DFT results

Ca2TiGeN4 (I-4) by PBEsol => average volume per atom 13.7 A^3/atom
AuCu3-type YIn3 by r²SCAN (remark: doubtful) => electronic density of states near the Fermi level (within about 0.4 eV) 0.353 states/eV per atom
LuScB2S6 (R-3) by r²SCAN => unit-cell parameter a 6.033 angstrom, lattice parameter c 19.12 angstrom
eta2-AlCu (C2/m), (100) surface, 15.7 Å film by PBEsol => calculated band-gap energy 0.00 eV; vs expt.: bulk AlCu (C2/m): band gap 0 eV (metallic, no gap)